| Crystal | System | Functional | Remark | C_Q(¹¹⁵In) [MHz] |
|---|---|---|---|---|
| a-InGaZnO₄ (low density, 5.53 g/cc) | In atom (bonded to 6 O; to 4 O without the defect; 2.63 Å from the defect) at interstitial H (charge -1; as a hydroxyl; nearest metals Ga at 2.4 Å, In at 2.6 Å, In at 2.8 Å, Ga at 2.8 Å and In at 2.8 Å) | LAK on r2SCAN geometries | such values missed their lab check, which had only other elements; a learned potential made the glass; the structure isn't a minimum in HSE06; metals trap two of the electrons, and in HSE06 such forms are almost never as stable as charge +1; includes a lasting rearrangement of the glass | 172 |